Computed values

According to DD-RSH-CAM, $\mathrm{Sn_{C}}$ in cubic diamond (carbon) has a highest stable charge of 1 e and a lowest stable charge of 0.00 e.
According to r²SCAN, an O atom (bonded to 1 Ga and 2 Zn; to 2 Ga and 2 Zn without the defect; 3.23 Å from the defect) at an O vacancy (charge +2; the missing O was bonded to 2 Ga and 1 Zn; nearest metals Zn at 2.6 Å, Ga at 2.9 Å, Ga at 3.0 Å, Ga at 3.1 Å and Ga at 3.2 Å) in amorphous Ga-Zn oxide (Ga:Zn = 2:1) (remark: not checked against measurements; a learned potential made the glass; without the cell's charged background, about 0.2 eV higher per unit of positive charge; with the core hole its sign may differ) has an initial-state O 1s binding-energy shift (relative to its element's mean in the defect-free film) of -0.05 eV and an initial-state O 1s binding-energy shift (relative to the same atom without the defect) of -0.11 eV.
At the r2SCAN+rVV10 level, the reaction O-[C6H11]* + Ru(EtCp)2 → O-Ru(EtCp)* + [C6H11]EtCp (Ru(EtCp)2 = bis(ethylcyclopentadienyl)ruthenium) at a full inhibitor layer of 3-hexyne (bound by hexyne + H* → C6H11*; 2.5 per nm²), less one molecule per cell, on amorphous HfO2 with 6.7 OH per nm² (1.19 nm² cell) (remark: one patch of a glass that a learned potential made) shows a Bader charge of the reacting O atom at the transition state of -1.21 e and a Bader charge of the reacting Ru atom at the transition state of 0.78 e.
According to r2SCAN+rVV10, the reaction CF3C2H4SH → C3H4F3S* + H* (by C-H scission) on bare Cu(111) slab (0.88 nm² cell) (remark: not checked against measurements) has a reaction energy (from the separated reactants to the adsorbed products, with the surface annealed) of -0.48 eV.
At the r2SCAN ΔSCF on r2SCAN+rVV10 geometries level, an Al atom (bonded to 3 C, and to Si and Ti of the surface) of intact adsorbed AlEt3 on clean (001)-oriented C54 TiSi$_{2}$ surface (coverage 0.64 per nm²) (remark: not checked against measurements; the thin slab distorts; the surface is metastable, as it has a lower form) shows a core-level Al 2p3/2 binding-energy shift (relative to Al bonded to 3 C in gaseous AlEt3, after adding the adsorbate-free surface's work function) of -2.75 eV, an initial-state part of the Al 2p3/2 shift (relative to Al bonded to 3 C in gaseous AlEt3, after adding the adsorbate-free surface's work function) of -0.08 eV and a final-state (screening) part of the Al 2p3/2 shift (relative to Al bonded to 3 C in gaseous AlEt3, after adding the adsorbate-free surface's work function) of -2.67 eV.
According to r2SCAN+rVV10, one ruthenium atom on a free-standing, defect-free graphene sheet (where it lands) has a Bader charge of Ru of 0.47 e, a Hirshfeld moment of Ru of 1.72 μB, a net spin moment of 2 μB and a shortest Ru-C distance of 2.25 Å.
According to ωB97X-D3(BJ), gaseous SeO2(OH)2⁻ (doublet, anion of: dihydroxodioxoselenium) has a Hirshfeld charge on the Se atom of 0.49 e, a Hirshfeld charge on each lone O on the central Se of -0.48 e, a Hirshfeld charge on each hydroxo ligand of -0.27 e, a Hirshfeld spin population on the Se atom of 0.32, a Hirshfeld spin population on each lone O on the central Se of 0.09 and a Hirshfeld spin population on each hydroxo ligand of 0.25.
According to r²SCAN, vacancy-mediated Ni diffusion on the Ta sublattice in Ta (elemental tantalum) [Im$\bar{3}$m, cubic] (path: the lowest for long-range travel) (remark: the same calculation in PBEsol missed its lab check) has a migration volume (positive if pressure raises the barrier) of 2.6 Å³, a slope of the migration barrier with tensile biaxial strain in the (110) plane (minimum over orientations) of -57 meV/%, a slope of the migration barrier with tensile biaxial strain in the (110) plane (maximum over orientations) of -5 meV/% and a slope of the migration barrier with tensile strain under uniaxial stress along [100] of -8 meV/%.